Computed values

According to rev-vdW-DF2, a nanosheet of epsilon-MoO3 (1L nanosheet) has a cleavage energy of 0.28 J/m2.
According to PET-OMat-S+D3(BJ) (machine-learned potential), a nanosheet of Al1 Cl3 [C2/m, No. 12] (3-layer) has a cleavage energy of 0.20 J/m2.
At the rVV10 level, a sheet of HfTiS2Se2 [P2/m] (3 layers) shows a cleavage energy of 0.42 J/m2.
At the SevenNet-0+D3(BJ) (machine-learned potential) level, a sheet of alpha-PtO2 [P-3m1] (4 layers) shows a cleavage energy of 0.48 J/m2.
According to PBE+D3(BJ), a sheet of CuSnO2 [P4mm] (1 layer) (remark: doubtful) has a cleavage energy of 0.38 J/m2.
According to r2SCAN+D3(BJ), a nanosheet of Hf1 Pt1 S2 Se2 [Pm, No. 6] (1L nanosheet) has a cleavage energy of 0.38 J/m2.
At the rev-vdW-DF2 level, a nanosheet of Al1 Cl1 O1 [Pmmn, No. 59] (2-layer) shows a cleavage energy of 0.23 J/m2.
At the PBE+D3(BJ) level, a nanosheet of Hf1 S2 Se2 Sn1 [Pm, No. 6] (2-layer) shows a cleavage energy of 0.36 J/m2.
At the r2SCAN+D3(BJ) level, a nanosheet of ordered GaSe0.5S0.5 [P6_3mc, No. 186] (3-layer) shows a cleavage energy of 0.27 J/m2.
According to PBE+D3(BJ), a sheet of ZrSSe [P3m1] (1 layer) has a cleavage energy of 0.42 J/m2.
According to vdW-DF-cx, a nanosheet of S4 Sn1 V1 [P2/m, No. 10] (2-layer) has a cleavage energy of 0.42 J/m2.
According to LDA, a nanosheet of Sb2 Se1 Te2 [R3m, No. 160] (2-layer) has a cleavage energy of 0.37 J/m2.
At the PBE+D3(BJ) level, a sheet of CuZnAsBr [R3m] (1 layer) shows a cleavage energy of 0.31 J/m2.
According to PBE+D3(BJ), a nanosheet of Ge1 P1 [C2/m, No. 12] (1L nanosheet) (remark: doubtful: the k-mesh, or the interpolation on it, may be too coarse) has a cleavage energy of 0.74 J/m2.
According to PBE+D3(BJ), a nanosheet of Ni1 P1 S3 [C2/m, No. 12] (1L nanosheet) (remark: not the ground state) has a cleavage energy of 0.37 J/m2.
At the rev-vdW-DF2 level, a nanosheet of Mg1 O2 Sn1 [Aem2, No. 39] (3-layer) shows a cleavage energy of 0.42 J/m2.
At the PBEsol+D3 level, a nanosheet of Se2 Sn1 Zn1 [R3m, No. 160] (1L nanosheet) shows a cleavage energy of 0.55 J/m2.
According to r2SCAN+D3(BJ), a nanosheet of 1T-TiSe2 [P-3m1, No. 164] (1L nanosheet) has a cleavage energy of 0.42 J/m2.
At the PBE+D3(BJ) level, a sheet of NbSeTe [P63mc] (2 layers) shows a cleavage energy of 0.63 J/m2.
At the rev-vdW-DF2 level, a nanosheet of Br1 Fe2 P1 [P4mm, No. 99] (3-layer) shows a cleavage energy of 0.53 J/m2.
At the vdW-DF-C09 level, a nanosheet of ordered W0.5Mo0.5O3 [Pm, No. 6] (1L nanosheet) shows a cleavage energy of 0.47 J/m2.
According to PBE+D3(BJ), a nanosheet of F1 Sb1 Se2 Sr1 [P4/nmm, No. 129] (2-layer) has a cleavage energy of 0.63 J/m2.
According to PET-OMAD-S+D3(BJ) (machine-learned potential), a nanosheet of Br3 Sb1 [R-3, No. 148] (4-layer) has a cleavage energy of 0.30 J/m2.
At the LDA level, a nanosheet of r-BN (2-layer) shows a cleavage energy of 0.33 J/m2.
At the PBE+D3(BJ) level, a nanosheet of Ge1 I2 Y2 [R-3m, No. 166] (2-layer) shows a cleavage energy of 0.26 J/m2.
At the SevenNet-0+D3(BJ) (machine-learned potential) level, a sheet of InGaS2 [R3m] (2 layers) shows a cleavage energy of 0.29 J/m2.
At the PET-OMAD-S+D3(BJ) (machine-learned potential) level, a nanosheet of Br2 Cd1 Cl2 Mg1 [Cm, No. 8] (3-layer) shows a cleavage energy of 0.31 J/m2.
According to PBE+D3(BJ), a sheet of NbWTe4 [Cm] (2 layers) has a cleavage energy of 0.69 J/m2.
At the PET-OMat-S+D3(BJ) (machine-learned potential) level, a sheet of Mg2CaCl6 [C2/m] (1 layer) shows a cleavage energy of 0.20 J/m2.
According to PBE+D3(BJ), a nanosheet of Nb2 O5 [P2_1/m, No. 11] (2-layer) has a cleavage energy of 0.55 J/m2.
According to rVV10, a nanosheet of Bi4 Sb2 Te9 [C2/m, No. 12] (1L nanosheet) has a cleavage energy of 0.41 J/m2.
At the r2SCAN+rVV10 level, a sheet of GeSb2Te4 [R3m] (1 layer) shows a cleavage energy of 0.33 J/m2.